Calculations on K2CuNbSe4 in Fddd with BEEF-vdW yield a theoretical lowest direct bandgap of 1.867 eV.

Calculations on the (11-20) surface of K2PbSnAs2 in P3m1 (10.5 Å film) with HSE yield a theoretical lowest direct bandgap of 0.864 eV.

With HSE, we obtain for NaYSSe in R3m a theoretical lowest direct bandgap of 3.802 eV.

Calculations on a film with its surfaces parallel to the (100) planes of RbIn4I5 (slab thickness ca. 11 Å, Miller indices {310} in the underlying cubic lattice, Tl substitution at the outermost In positions) with HSE yield a theoretical lowest direct bandgap of 2.513 eV.

With HISS, we obtain for the CsHgBrI2(100) surface in P21/m (7.8 Å thick) a theoretical lowest direct bandgap of 4.098 eV.

Calculations on the Sn4OF6(001) surface in P212121 (8.0 Å thick) with GGA-PBEsol yield a theoretical lowest direct bandgap of 3.714 eV.

Calculations on the MgPb2S2Se(11-20) surface in P3m1 (6.1 Å thick) with GGA-PBEsol yield a theoretical lowest direct bandgap of 0.764 eV.

With LDA, we obtain for the ordered Sn0.5Ge0.5(001) surface in Pmma (film thickness: 12.3 Å, termination: H) (remark: doubtful: the gap is so narrow that the bands may be crossed or inverted) a theoretical lowest direct bandgap of 0.179 eV.

Calculations on In4AlP2Sb3 in C2 with HSE yield a theoretical lowest direct bandgap of 0.902 eV.

With r²SCAN+rVV10, we obtain for the half-Heusler VRuSb(110) surface in F-43m (12.7 Å thick) (remark: doubtful: the gap is so narrow that the bands may be crossed or inverted) a theoretical lowest direct bandgap of 0.301 eV.

Calculations on Ge2SeTe in P21/m with HSE yield a theoretical lowest direct bandgap of 0.592 eV.

With HSE06+D3, we obtain for a freestanding sheet of GeSSe in P21/c (2L) a theoretical lowest direct bandgap of 3.235 eV.

With r²SCAN, we obtain for the ordered Si0.5Sn0.5(001) surface in P4322 (film thickness: 11.9 Å, termination: H) a theoretical lowest direct bandgap of 1.197 eV.

Calculations on the K3LaBr6(11-20) surface in R-3 (4.1 Å thick) with GGA-PBEsol yield a theoretical lowest direct bandgap of 2.529 eV.

With GGA-PBEsol, we obtain for the Cs2WO2F4(010) surface in C2/m (9.2 Å thick) a theoretical lowest direct bandgap of 2.265 eV.

With HSE, we obtain for the ordered In0.2Ga0.8As(100) surface in I-4m2 (6.1 Å thick) a theoretical lowest direct bandgap of 1.326 eV. Experiment gives In0.2Ga0.8As (alloy, F-43m) a band gap of 1.13 eV (film, 300 K, direct, epitaxial single crystal on (100) GaAs, n = 1e17 to 1e18 cm-3, electroreflectance).